First-principles data

amorphous SiO2 with 4.1 OH per nm², triisobutylaluminium adsorbed, 1.45 nm² cell, gas at 10 Pa | transition-state theory on rev-vdW-DF2//r²SCAN+rVV10 (remark: not checked against measurements; one patch of a glass that a learned potential made; the slab has a lower form) | log10 θeq of the intact molecule at 250 °C, neglecting reactions: -3.5
gaseous PH(iPr), name: hydrido(isopropyl)phosphorus | ωB97M-V without VV10//ωB97X-D3(BJ) (remark: not checked against measurements) | orientationally averaged static electronic polarizability: 9.90 Å³
gas-phase dissociative ionization e⁻ + CH2=CF → CF + CH2⁺ + 2 e⁻, parent molecule: 1-fluorovinyl radical | ωB97M-V//ωB97X-D3(BJ) (remark: not checked against measurements) | thermodynamic threshold energy at 0 K: 15.60 eV
GaN(0001), with OH on three in four of the top Ga atoms and H2O on the rest, reaction O-H* + SiMe3(NMe2) → O-SiMe3* + HNMe2 (first ligand exchange), lateral cell area of 1.05 nm² | r²SCAN+rVV10 (remark: this method missed its lab check on barriers; a lower path may exist; the polar slab has an unscreened field) | activation energy from the adsorbed state: 1.24 eV | transition-state energy relative to the separated reactants: 0.58 eV | reverse barrier from the adsorbed products: 1.53 eV | overall energy barrier including desorption (largest rise from any state to a later one): 1.24 eV
Si(100)-(2×1), with one OH and one H on each dimer, and every OH on the same side of the row, C atom (in C11H24N3Zr; bonded to H, 2 C and Zr; one of 5 alike) of reacted ZrCp(NMe2)3 (turned into C11H24N3Zr (with H from the slab, on O)), coverage 0.85 per nm² | r²SCAN on r²SCAN+rVV10 geometries (remark: other products may be lower) | Bader atomic charge q(C) in the electronic ground state: -0.10 e | Bader charge on C in the core-hole state, including the charge of the hole: -1.27 e | extra electrons in the adsorbate's Bader volumes with the core hole relative to the ground state (overestimate of charge transfer): 0.13 | spread of the C 1s initial-state shifts across like atoms (highest minus lowest): 0.13 eV
indium gallium zinc oxide (InGaZnO4) in P2/m, #10, interstitial fluorine, ordered-cation model, N↑ − N↓ equivalent to 1 μB at q = 0 and 0 μB at q = -1 | HISS (remark: one vibration describes it poorly; such barriers missed their lab check, and real ones can be far lower) | Eb,n (classical, CC diagram, q = 0 before capture): 0.04 eV
Mo(110), with half a layer of O in threefold hollows (2×1), Cl atom (bonded to Mo; Cl-Mo 2.26 Å) of intact adsorbed MoCl5, coverage 0.89 per nm² | r²SCAN on r²SCAN+rVV10 geometries (remark: partly dissociated, with a bond stretched by over 18%; at best metastable, as a reacted form is lower; a charge-transfer final state, so the main line may lie higher) | Bader charge on Cl in the core-hole state, including the charge of the hole: 0.03 e | extra electrons in the adsorbate's Bader volumes with the core hole relative to the ground state (overestimate of charge transfer): 0.88
an adlayer of atomic H on Si-terminated TaSi2(10-12), 1.53 nm² cell | rev-vdW-DF2 (remark: not checked against measurements; the surface itself rearranges; at best metastable in rev-vdW-DF2) | mean energy of formation per adsorbate from H2(g) at 23.6 per nm²: -0.05 eV
Ti solute at the (20-21)[1-210] STGB in hcp Ru, occupying Ru lattice sites, 1.39 solutes per nm² | LAK + Landauer transport (remark: the same calculation in r2SCAN missed its lab check on pure metals' clean boundaries; may not be converged) | RA_doped − RA_clean: 0.091 fΩ m² | resistance-area product: 0.557 fΩ m² | mean reflection coefficient for electrons: 45.6 % | ballistic Landauer conductance per unit area: 0.8185 ×10¹⁵ S/m²
Si–N bond cleavage by F⁻ in the silicon nitride cluster model Si(NH2)3-NHSiH3 in aqueous solution, plus 3 explicit H2O, etchant conc. 1 M, proceeding associatively | ωB97M-V/SMD//B3LYP-D4 (remark: this method missed its lab check) | ΔGRC relative to isolated reactants (T = 25 °C): 25.4 kJ/mol | free energy of the Si–F bond-forming transition state TS1 relative to the isolated reactants at 25 °C: 67.9 kJ/mol | Gibbs energy change from the separated reactants to the first intermediate (adduct) at 25 °C: 49.9 kJ/mol | G_rel of the 2nd TS (H transfer, 25 °C, reference: reactants at infinite separation): 77.6 kJ/mol | Gibbs free energy change from the separated reactants to the second intermediate, an adduct, at 25 °C: 72.3 kJ/mol | Gibbs energy ΔG of the Si–N bond-breaking transition state TS3 at 25 °C referenced to infinitely separated reactants: 85.3 kJ/mol
elementary step c-(CH2CHCHCHCHCH)* → C6H6* + H* over Ir(111) | r²SCAN+rVV10//rev-vdW-DF2 (remark: not checked against measurements) | ΔEr (each adsorbed species calculated separately): -0.54 eV
W(110) with 5.3×10¹⁴ Cl/cm² on its terrace, etch step *WOCl + *Cl → WOCl2(g) (the W is an adatom, and takes Cl from the terrace), A = 1.13 nm² per surface cell | RPBE//r²SCAN+rVV10 (remark: not checked against measurements) | forward activation energy: 0.59 eV | reverse barrier from the adsorbed products: 0.13 eV
reaction 14/3 RhAl(s) + [RhCl(PF3)2]2(g) → 2/3 AlCl3(s) + 4 AlF3(s) + 28/9 Rh2P(s) + 4/9 RhP2(s) | r²SCAN+rVV10//rev-vdW-DF2 (remark: this method missed its lab check, putting depositions too far uphill) | reaction energy (electronic): -21.54 eV | ΔrG at 200 °C, pi = 1 bar for every gas: -19.72 eV | ΔrG at 300 °C, pi = 1 bar for every gas: -19.34 eV | ΔrG at 400 °C, pi = 1 bar for every gas: -18.96 eV
H-covered Si(001)-2×1, strained by +1.5% in its plane, reaction C (second layer) + Si (top layer) → C (top layer) + Si (second layer) (direct exchange between the top two layers; the two bonded atoms swap places directly, with no adatom or vacancy to help), lateral cell area of 2.44 nm² | transition-state theory on rev-vdW-DF2//r²SCAN+rVV10 (remark: not checked against measurements) | log10 k (k in s⁻¹) at 400 °C: -8.4 | log10 k (k in s⁻¹) at 600 °C: -3.4 | log10 k (k in s⁻¹) at 800 °C: -0.2 | log10 k (k in s⁻¹) at 1000 °C: 2.0
anatase-type TiO2 containing 1 oxygen vacancy and 2 Ti-site Dy for every 8 formula units, lowest-energy configuration found, relaxed to zero stress, space group P1, parent anatase axes with a ≤ b, single domain at 0 K and constant strain | r²SCAN+rVV10 with PBEsol's Born charges and ε∞ (remark: this method missed its lab check; the anatase cell is probably only metastable; the anatase cell is partly reconstructed) | dielectric constant along b between fields of ±1 MV/cm: 23.6 | induced polarisation along the b axis at 1 MV/cm, in the stiffer sense: 1.94 μC/cm² | charged energy density for a b-axis field of 1 MV/cm with the dielectrically stiffer polarity: 0.97 J/cm³ | change in polarization on applying 1 MV/cm along the softer of the ±b directions: 2.06 μC/cm² | energy stored per unit volume in a 1 MV/cm field along the softer of the ±b directions: 1.03 J/cm³
breakup of surface-bound TiNF2 into surface-bound TiF2 and N fragments on (100)-oriented, N/Ti-terminated TiN | harmonic transition-state theory on RPBE//rev-vdW-DF2 | log10 of the rate constant of the forward reaction in s⁻¹ at 200 °C: -17.4 | log10 of the rate constant of the forward reaction in s⁻¹ at 300 °C: -12.1 | log10 of the rate constant of the forward reaction in s⁻¹ at 400 °C: -8.3 | log10 of the backward rate constant in site⁻¹ s⁻¹ at 300 °C and unit coverages: 10.9
amorphous HfO2 with 6.7×10¹⁴ OH/cm², inhibitor layer of phenylphosphonic acid (bound by PhPO3H2 + OH* → PC6H5O3* + H* + H2O), slab cell with a surface area of 1.19 nm² | HSE06-D3(BJ)//r²SCAN+rVV10 (remark: r2SCAN+rVV10 missed its lab check on layers' densities and losses; one patch of a glass that a learned potential made; the first product reacted further) | ΔE_rxn per added molecule, 0 → 0.8 nm⁻²: -2.22 eV | ΔE_rxn per added molecule, 0.8 → 1.7 nm⁻²: -2.04 eV | ΔE_rxn per added molecule, 1.7 → 2.5 nm⁻²: -2.36 eV | ΔE_rxn per added molecule, 2.5 → 3.3 nm⁻²: -1.18 eV | ΔE_rxn per added molecule, 3.3 → 4.2 nm⁻²: -0.28 eV
gaseous TiCp(NMe2)3, name: (cyclopentadienyl)tris(dimethylamido)titanium | ωB97M-V//ωB97X-D3(BJ) (remark: not checked against measurements) | first vertical ionization energy: 7.05 eV | adiabatic ionization potential: 6.55 eV | adiabatic electron affinity: 0.77 eV | vertical detachment energy of the anion: 1.19 eV
O-vacancy defect in amorphous In2O3, average over sites | r²SCAN + transition-state theory (remark: a learned potential made the glass; not checked against measurements) | log10 of the vacancy jump rate in Hz at 100 °C, lowest-barrier jump, charge state +2: 4.7 | log10 of the vacancy jump rate in Hz at 250 °C, lowest-barrier jump, charge state +2: 7.0 | log10 of the vacancy jump rate in Hz at 400 °C, lowest-barrier jump, charge state +2: 8.2
near-interface Si dangling bond backed by three O, SiO2 on Si0.75Ge0.25(001) strained to Si, 3.6 Å into the amorphous SiO2 from interface 2, total charge 0, reaction: Si• + HCl → Si-Cl + H | HSE06 + transition-state theory with a kT/h prefactor (remark: one path at one site in one model; the released atom ends up bonded, not free; an end point may not be fully relaxed; not checked against measurements) | log10 kf (kf in s⁻¹, ZPE-corrected) at 125 °C: 7.0 | log10 kf (kf in s⁻¹, ZPE-corrected) at 400 °C: 9.6 | common logarithm of the zero-point-corrected back-reaction rate in s⁻¹ at 125 °C: -7.9 | common logarithm of the zero-point-corrected back-reaction rate in s⁻¹ at 400 °C: 0.8
pair of neutral Ni and Ge atoms in vacuum, lowest state found, E(AB) − E(A) − E(B) | scalar-relativistic r²SCAN (remark: not checked against measurements) | energy relative to the separated atoms at R = 1.2 Å: 33.19 eV | energy relative to the separated atoms at R = 1.3 Å: 19.32 eV | energy relative to the separated atoms at R = 1.4 Å: 10.52 eV | energy relative to the separated atoms at R = 1.5 Å: 4.986 eV | energy relative to the separated atoms at R = 1.6 Å: 1.538 eV | energy relative to the separated atoms at R = 1.8 Å: -1.799 eV
zinc-blende GeSi, lead incorporated on the germanium sublattice, ordered structure, neutral charge state | r²SCAN + T-matrix (remark: not checked against measurements; the real, disordered material conducts heat much less well) | resonance frequency for phonon scattering: 1.9 THz
polar orthorhombic HfO2 (space group 29) with cation-site Er at 6.25% and compensating O vacancies on 1.56% of the O sublattice, (111) layer biaxially strained by +2%, one Hf30Er2O63 quasirandom cell, no configurational averaging | r²SCAN+rVV10 | mean Bader net atomic charge on erbium: 2.21 e | mean Bader net atomic charge on hafnium: 2.73 e | mean Bader net atomic charge on oxygen: -1.37 e
otherwise chlorine-covered germanium (001)-(2×1) surface, reaction BH3(g) → BH2* + H* (dissociative adsorption) at the two atoms of one dimer (bare Ge and bare Ge), lateral cell area of 2.56 nm² | r²SCAN+rVV10 (remark: this method missed its lab check on barriers) | activation energy from the adsorbed state: 0.06 eV | transition-state energy relative to the separated reactants: -1.43 eV
pair of neutral Rh and Pt atoms in vacuum, spin treatment: unrestricted, state: lowest found | scalar-relativistic r²SCAN (remark: spin-contaminated, so the true ground state's may differ) | net number of unpaired electrons at 0.45 Å: 3
Al adatom on Al-terminated D023 Al3Zr(110), unreconstructed surface, lowest-energy termination | PBEsol (remark: not checked against measurements) | effective formation energy E_f,eff at T = 300 °C, referenced to the stoichiometric bulk: 0.29 eV
fluorine interstitial at the coincident-site interface joining B20 CoSi(001) to the Ti-terminated TiN(111) face, one solute per 1.15 nm² of interface, lattice-matched at 6:15 surface cells with a 0° twist, mismatch strain of 1.5% and -2.4% taken up by TiN | PBEsol (remark: not checked against measurements; an idealized interface, with no sites tried inside the TiN; the interface was relaxed in a higher electronic state) | segregation energy at the most stable site, relative to an interstitial site in bulk CoSi (negative = favourable): -4.92 eV
CH3NH(ads) → CH2NH(ads) + H(ads) on Si-terminated PtSi(011) (axes b < a < c) | harmonic transition-state theory on RPBE//rev-vdW-DF2 | log10 of the rate constant of the forward reaction in s⁻¹ at 200 °C: 3.0 | log10 of the rate constant of the forward reaction in s⁻¹ at 300 °C: 4.5 | log10 of the rate constant of the forward reaction in s⁻¹ at 400 °C: 5.6 | log10 of the backward rate constant in site⁻¹ s⁻¹ at 300 °C and unit coverages: 5.7
intermediate in the aqueous cleavage of the Si-H bond of SiH(SiH3)2-H (a cluster model of silicon) by F⁻, 4 further explicit waters, etchant at 1 mol/L, associative path; at this point: adduct | ωB97M-V/SMD//B3LYP-D4 | Si–H(leaving group) Wiberg bond index: 0.76 | IAO partial charge of the central Si: 0.42 e | IAO charge on the leaving H: -0.28 e | bond order (Wiberg) of the new Si–F linkage: 0.26
Ca and Sn co-doped wurtzite GaN (8.33% and 8.33% of cation sites, respectively), single-domain, fully relaxed Ga40Ca4Sn4N48 supercell, one special quasi-random structure | LDA (remark: the same calculation in r2SCAN+rVV10 missed its lab check) | d33: 4.8 pm/V | d31: -2.3 pm/V | d15: -4.7 pm/V | effective thin-film piezoelectric constant d33,f, clamped in plane, along c: 3.26 pm/V
hexagonal wurtzite Al0.67Sc0.33N having Ca on 6.25% of its cation sites and compensating vacancies on 2.08% of its N sites, zero stress, one Al29Sc16Ca3N47 SQS supercell, coherent switching path through the planar layered-hexagonal structure | r²SCAN+rVV10 | average anion displacement during polarization switching, measured against the cations: 0.919 Å | effective anion charge averaged over the switching path: -3.07 e
amorphous In-Ga-Zn oxide (In:Ga:Zn = 1:3:6), O atom (bonded to 4 Zn at 1.94 to 2.05 Å), defect-free, quenched sample 3 | HSE06 on r²SCAN geometries (remark: such values missed their lab check; a learned potential made the glass) | ¹⁷O quadrupolar coupling constant C_Q: -2.89 MHz